Computed values

When FePd2Au (110) [P4/mmm, no. 123] (slab thickness = 7.8 Å) is calculated with DFT (PBEsol), the density of states within about 0.2 eV of the Fermi level is 0.740 states/eV per atom, the spin polarisation near the Fermi level is -61.28 % and the largest spin moment on one atom is 3.225 μB.